Simulation summary

## VSn2PtS8, sheet, +0.8% biaxial strain in its plane
DFT-PBEsol results
E_vac − E_F: 6.2 eV

## CuSnO₂, 2D sheet
DFT-PBEsol results
remark: doubtful
E_vac − E_F: 5.2 eV

## WZrS₄, 2D sheet, +1% in-plane uniaxial strain perpendicular to the shortest lattice vector
DFT-r2SCAN results
E_vac − E_F: 6.2 eV

## ReSSe, 2D sheet
DFT (LDA) results
remark: doubtful
E_vac − E_F: 4.6 eV

## SnMoS₄, 2D sheet
DFT-PBEsol results
E_vac − E_F: 6.0 eV

## VS₂, 2D sheet, -3% in-plane uniaxial strain perpendicular to the shortest lattice vector
RPBE results
E_vac − E_F: 5.8 eV

## ZrVS4, sheet
r²SCAN+rVV10 results
E_vac − E_F: 6.2 eV

## GeSc₂SeTe₃, 2D sheet
DFT-PBEsol results
remark: doubtful
E_vac − E_F: 5.5 eV

## LiGaSSe, 2D sheet
DFT-HSE06 results
remark: doubtful: this k-mesh is coarse for a metal
E_vac − E_F: 6.1 eV

## MgSiS₃, 2D sheet
DFT-PBE results
remark: doubtful
E_vac − E_F: 6.9 eV

## MoReS₃Se, 2D sheet
DFT-PBEsol results
remark: doubtful
E_vac − E_F: 4.3 eV

## NbMoTe₄, 2D sheet
BLYP results
E_vac − E_F: 4.6 eV

## C, 2D sheet, biaxially strained in plane by +4.8%
DFT-PBE results
E_vac − E_F: 4.6 eV

## CeOTe, 2D sheet
DFT-PBEsol results
remark: doubtful
E_vac − E_F: 5.4 eV

## ordered NbS₁.₅Se₀.₅, 2D sheet, biaxially strained in plane by +2.4%
DFT-PBEsol results
remark: doubtful
E_vac − E_F: 6.0 eV

## ordered Zr₀.₅Ti₀.₅Se₁.₅Te₀.₅, 2D sheet
DFT-r2SCAN results
remark: doubtful
E_vac − E_F: 5.1 eV

## HfSnSe₂Te₂, 2D sheet, biaxially strained in plane by +4.8%
DFT-PBE results
E_vac − E_F: 5.8 eV

## WS₂, 2D sheet, +0.75% in-plane uniaxial strain perpendicular to the shortest lattice vector
DFT-PBEsol results
remark: doubtful
E_vac − E_F: 5.7 eV

## TaMoS₄, 2D sheet, biaxially strained in plane by +0.8%
optB86b-vdW results
E_vac − E_F: 6.1 eV

## TiSnS2Se2, sheet, +3% biaxial strain in its plane
DFT-PBE results
E_vac − E_F: 6.1 eV

## FePTe₃, 2D sheet, ε_yy = +4%, other strain components zero, y in-plane and ⊥ shortest lattice vector
DFT (LDA) results
remark: doubtful
E_vac − E_F: 5.0 eV

## NiO, 2D sheet
DFT-PBEsol results
E_vac − E_F: 5.0 eV

## WNbTe₄, 2D sheet, biaxially strained in plane by -1%
DFT-PBEsol results
E_vac − E_F: 4.7 eV

## TaS₂, 2D sheet
DFT-r2SCAN results
E_vac − E_F: 5.1 eV